First-principles data

| compound | symmetry | system | method | remark | result |
|---|---|---|---|---|---|
| H interstitial in an amorphous In-Zn mixed oxide (In:Zn = 5:1 by moles of metal) | - | EF = E_CBM, μ = ½E(H2) | DD-PBE0 | a learned potential made the glass; not checked against measurements | sample-to-sample standard deviation of E_form at the most favourable site, charge state +1 0.06 eV; std. dev. over samples of E_form at the lowest-energy site (charge -1, hydride sites only at charge -1) 0.13 eV |
| SiCl(CH3)3 on Cu(111) | - | - | optB88-vdW//rev-vdW-DF2 | the same calculation in rev-vdW-DF2 missed its lab check on binding energies | adsorption Gibbs free energy ΔG_ads(T, p) at T = 200 °C and p = 10 Pa, harmonic approximation 0.60 eV; adsorption Gibbs free energy ΔG_ads(T, p) at T = 300 °C and p = 10 Pa, harmonic approximation 0.82 eV; adsorption Gibbs free energy ΔG_ads(T, p) at T = 400 °C and p = 10 Pa, harmonic approximation 1.05 eV |
| densified amorphous SiO2 | - | one NH3 molecule, at one cell's lowest site, centred 2.12 Å from the nearest atom of the undisturbed glass, closest contact N to Si 1.92 Å | r2SCAN+rVV10 | not checked against measurements; the glass is a bond-switching model | dissolution energy (referenced to the free gas, negative if favorable) -0.61 eV; ZPE correction to E_sol 0.19 eV |
| amorphous InGaZnO4 with a low mass density of 5.24 g cm⁻³ | - | O atom (bonded to 2 Ga and 1 Zn; 3.68 Å from the defect) at interstitial H (charge -1; as a hydroxyl; nearest metals Zn at 2.5 Å, In at 2.7 Å, In at 2.7 Å, Zn at 3.1 Å and In at 3.3 Å) | DFT (r2SCAN) | such values missed their lab check; a learned potential made the glass; it may ionize in a larger cell; metals trap two of the electrons, and in HSE06 such forms are almost never as stable as charge +1; includes a lasting rearrangement of the glass | NQCC C_Q for ¹⁷O 5.35 MHz; electric-field-gradient (EFG) asymmetry η 0.72 |
| gas-phase dissociative electron attachment e⁻ + TaF4(OtBu) → TaF4 + OtBu⁻ | - | - | PBE0-D3(BJ)//ωB97X-D3(BJ) | not checked against measurements | thermochemical threshold Eth(0 K) 3.01 eV |
| reaction Ru(dmbd)(CO)* → Ru(CO)* + dmbd* on Al-terminated RuAl(100) | - | dmbd: 2,3-dimethylbutadiene | optB88-vdW//rev-vdW-DF2 | this method puts whole depositions too far uphill | reaction energy E_rxn, non-interacting separate adsorbates 0.66 eV |
| Ta_6 on TiN(111):O, with O in all sites of the next N layer | - | lowest total energy among the structures sampled, no cluster-surface reaction | DFT (PBEsol) | the same calculation in r2SCAN+rVV10 missed its lab check; a larger cell may hold a lower, longer shape; rests on an intact structure that is metastable against reacting with the surface; an idealized termination | Eb = [n E_adatom/slab − E_cluster/slab − (n − 1) E_slab]/n 0.11 eV; binding energy of one atom to the rest of the adsorbed cluster, relative to an isolated adatom (positive if bound) 1.22 eV; formation energy per atom with respect to bulk metal 2.05 eV; Eb = (E_slab + n E_atom − E_cluster/slab)/n 6.89 eV; dissociation energy into adsorbed 3-atom and 3-atom clusters 4.16 eV |
| gaseous Fe(CO)3(OH2)⁻ | - | doublet, in loosely held pieces, anion of: aquatricarbonyliron | PBE0-D3(BJ)//ωB97X-D3(BJ) | a ground state's spin is unsure | electronic energy difference E(quartet) − E(doublet) 0.32 eV |
| AlN(0001) surface terminated by NH2 on three quarters of the top Al and by NH3 on the remaining quarter | - | reaction N-H* + Mo(NtBu)2(NMe2)2 → N-Mo(NtBu)(NHtBu)(NMe2)2* (Mo(NtBu)2(NMe2)2 = bis(tert-butylimido)bis(dimethylamido)molybdenum), 1.00 nm² supercell, gas pressure 10 Pa | transition-state theory on HSE06-D3(BJ)//r2SCAN+rVV10 | r2SCAN+rVV10 missed its lab check on sticking probabilities; a lower path may exist; crowded by its periodic images; the polar slab has an unscreened field; the saddle may be that of another motion; with estimated vibrations | lg(k/s⁻¹) for the reaction starting from the adsorbed state, 250 °C -12.3 |
| clean m-HfO2(001) | - | surface Hf atom (bonded to 6 O, and to Cl of the adsorbate; 1.1 Å below the adsorbate-free surface's top heavy atom) beside reacted TiCl4 (split into Cl3Ti (on Hf and O) and Cl (on Hf)), areal coverage of 0.95 per square nanometer | r2SCAN+rVV10 | the surface is metastable, as it has a lower form; other products may be lower | shortest Hf–O bond length 2.02 Å; distance from Hf to its farthest bonded O neighbor 2.32 Å; r(Hf_surf–Cl_ads) 2.66 Å |
| amorphous 3:1:2 indium-gallium-zinc oxide | - | O atom (neighbours Ga at 1.90 Å (which has 4 O), Zn at 1.96 Å (3 O), Zn at 2.08 Å (4 O), In at 2.26 Å (5 O); 2.98 Å from the defect) at an O vacancy (charge +2; the missing O was bonded to 1 In and 2 Zn; nearest metals Zn at 2.2 Å, In at 2.6 Å, Zn at 2.9 Å, Zn at 3.2 Å and In at 3.2 Å) | DFT (r2SCAN) | such values missed their lab check; a learned potential made the glass | NQCC C_Q for ¹⁷O 2.51 MHz; electric-field-gradient (EFG) asymmetry η 0.58 |
| Ce:HfO2 in the antipolar Pbca phase, 6.25 cation% Ce | - | in-plane cell vectors of the polar phase's (001) plane scaled by +2% biaxial strain, own orientation of lowest energy, one special quasi-random Hf30Ce2O64 cell | DFT (LDA) | not checked against measurements | shortest edge length of the pseudo-cubic unit cell 4.900 Å; intermediate pseudocubic lattice parameter 5.106 Å; longest pseudocubic lattice constant 5.304 Å |
| interstitial H at the coincidence interface of Al3Sc(111) with two sheets of graphene | - | one solute atom per 0.87 nm², matched at 3:16 surface cells, rotated by 30°, graphene strained by 1.8% and 1.8% | r2SCAN+rVV10 | not checked against measurements; an idealized interface, with no sites tried inside the graphene | free-surface segregation energy from an interstitial site in bulk Al3Sc (negative if bound) (solute on the graphene fracture surface) 0.68 eV |
| gas-phase reaction Sn(tBu)(NMe2)3 + H2O → Sn(NMe2)3(OH) + isobutane | - | - | ωB97M-V//PBE0-D3(BJ) | not checked against measurements | ΔH_298K for the reaction -49.6 kJ/mol; free energy change ΔG for the reaction at 298 K, 1 bar -61 kJ/mol; free energy change ΔG for the reaction at 500 K, 1 bar -69 kJ/mol; free energy change ΔG for the reaction at 700 K, 1 bar -77 kJ/mol |
| amorphous 2:2:1 indium-gallium-zinc oxide | - | H atom (neighbours In at 1.75 Å (which has 3 O); nearest O at 2.75 and 2.99 Å) at interstitial H (charge -1; as H on metal; nearest metals In at 1.7 Å, In at 3.1 Å, In at 3.2 Å, Ga at 3.4 Å and Ga at 3.5 Å) | DFT (r2SCAN) | such values missed their lab check, which had only other elements; a learned potential made the glass; usually not the lowest form at this charge; includes a lasting rearrangement of the glass | ²H QCC (C_Q) 0.055 MHz; electric-field-gradient (EFG) asymmetry η 0.08 |
| diamond cubic Si | Fd-3m, No. 227 | defect pair of a substitutional N dopant and a substitutional Sn dopant (N_Si–Sn_Si), charge 0, spin 1/2, about C3v symmetry, nucleus: Si with 1 N at 1.87 Å and 3 Si at 2.36 to 2.43 Å, 3.61 Å from the atom with the most spin, mean of 3 alike | r2SCAN on HSE06 geometries | the isotropic part lacks core polarization | isotropic hyperfine constant a(²⁹Si) 2.35 MHz; anisotropic ²⁹Si hyperfine constant b (A∥ = a + 2b) -1.88 MHz |